Calculated properties

Crystal & Space group & System & Theory & Remark & Substitution energy E$_{sub}$ [eV] \\
\hline
Bi$_2$O$_2$Te & I4/mmm & lead-on-bismuth substitution, 1 out of 10 & PET-MAD-S 1.6 (machine-learned potential) & - & -0.19 \\
Zn2TiO4 & P4322 & Cu substituting for Zn (6-fold site), 1 in 8 & r2SCAN+D3(BJ) & doubtful: it includes the strain energy of another functional's geometry & 2.03 \\
La$_2$ScIr$_4$Sb$_3$ & C222 & silver-on-iridium substitution (site 1 of 3), 1 out of 12 & optB88-vdW & doubtful: it includes the strain energy of another functional's geometry & 0.33 \\
Ge$_4$SSe$_3$ & P2$_1$ & antimony-on-selenium substitution (site 1 of 3), 1 out of 12 & r2SCAN+rVV10 & - & 1.65 \\